DFT results

crystal, symmetry, case, functional, remark, result
ScBN2, P-6m2, on the lattice of AlBN2, DFT (LDA), doubtful, mean density of states in a window of roughly ±0.4 eV centred on E_F 0.337 states/eV per atom
ScB2P3, "Cmcm, #63", -, rev-vdW-DF2, doubtful, mean density of states in a window of roughly ±0.4 eV centred on E_F 0.442 states/eV per atom
MoWTa2Se8, "P3m1, #156", "uniaxial [11-20] strain of +1.5%, laterally clamped", PBE+D3(BJ), -, mean density of states in a window of roughly ±0.4 eV centred on E_F 0.351 states/eV per atom; strain energy per atom 2.217 meV per atom; applied uniaxial stress (σ > 0 for tension) 2.451 GPa
tau-Co21Zr2B6, -, -, DFT-PBE, -, mean density of states in a window of roughly ±0.4 eV centred on E_F 1.079 states/eV per atom; degree of spin polarisation around E_F -46.18 %; largest atomic spin magnetic moment 1.650 Bohr magnetons